Simulation summary

wurtzite CdS (space group P63mc), Ir on Cd's site by r²SCAN+rVV10 => nearest-neighbor Ir-S distance (charge state +1) 2.31 Å, Δr(Ir) from the lattice site, q = +1 0.03 Å, nearest-neighbor Ir-S distance (charge state 0) 2.37 Å, Δr(Ir) from the lattice site, q = 0 0.02 Å